Compound; Space group; Method; Remark; Result
ScMgZrRu; P4mm; r2SCAN; -; net spin moment 0.00 μB/atom
Na2Ba4Mo2O11; Amm2; r²SCAN shifted to the HSE06 gap; -; "index of refraction along a at a wavelength of 589 nm 2.15; n (E ∥ b, λ = 589 nm) 2.08; n_c(589 nm) 2.06"
Sr2AgSn6; Amm2; r2SCAN; -; "Sr 4d contribution to N(E_F) in states per eV per Sr atom 0.36; Ag 4d contribution to N(E_F) in states per eV per Ag atom 0.050; Sn 5s contribution to N(E_F) in states per eV per Sn atom 0.039; Sn 5p contribution to N(E_F) in states per eV per Sn atom 0.36"
HfTaMn; Imma; r2SCAN; -; "L* 81; a* value -1; b* (CIELAB color) 1; metric chroma C*_ab 2"
NbAl; P2_1/m; r2SCAN; -; "number of electrons in occupied 4d states per Nb atom 4.4; centroid of the occupied Nb 4d PDOS (E_F = 0) -2.00 eV; number of electrons in occupied 3p states per Al atom 2.1; centroid of the occupied Al 3p PDOS (E_F = 0) -3.26 eV"
Ag6TeS2; C2/c; r2SCAN; -; bulk modulus B 37.5 GPa
UReC2; Pnma; r2SCAN; -; "worst-axis resistivity scaling figure of merit ρ_0 × λ 37.5 ×10⁻¹⁶ Ω m²; current spin polarization 4 %"
Sr2Rh2ZnGa; Ibam; r2SCAN; -; "Re(ε) at 633 nm -7.5; imaginary part of the dielectric function at 633 nm 18"
Y2ScRu3; Cmmm; r2SCAN; -; V/N 18.4 Å^3/atom
HfZr2Ni4Ge4; Immm; r2SCAN; -; "Hf 5d contribution to N(E_F) in states per eV per Hf atom 0.28; Zr 4d contribution to N(E_F) in states per eV per Zr atom 0.35; Ni 3d contribution to N(E_F) in states per eV per Ni atom 0.42; Ge 4s contribution to N(E_F) in states per eV per Ge atom 0.014; Ge 4p contribution to N(E_F) in states per eV per Ge atom 0.16"
Pd7P3; R-3; r2SCAN; -; "unscreened free-carrier plasma energy ħω_p 2.94 eV; smallest principal Drude plasma energy ħω_p 2.87 eV; lowest bulk plasmon energy 18.44 eV; −ε_1/ε_2 at 633 nm 0.20; solar-weighted absorptance of an optically thick sample 43 %; visible transmittance T_vis at a film thickness of 10 nm 32 %"
Cu8Ga2Si; C2/m; r2SCAN; -; "number of electrons in occupied 3d states per Cu atom 9.7; centroid of the occupied Cu 3d PDOS (E_F = 0) -3.58 eV; number of electrons in occupied 4s states per Ga atom 1.3; centroid of the occupied Ga 4s PDOS (E_F = 0) -7.34 eV; number of electrons in occupied 4p states per Ga atom 2.8; centroid of the occupied Ga 4p PDOS (E_F = 0) -4.33 eV"
Sc2PdAl; Fm-3m; r2SCAN; -; "R(450 nm) 38 %; R(550 nm) 36 %; R(633 nm) 35 %; R(650 nm) 35 %"
LiSmSn; P6_3mc; HSE06; 4f levels left out; theoretical band gap 0.00 eV
TlCaScBr6; P-31c; r²SCAN+rVV10; -; "electron eff. mass (ab plane) 3.3 m0; electron effective mass along c 2.4 m0"
Ag3F4; I-42d; r2SCAN; -; net spin moment 0.14 μB/atom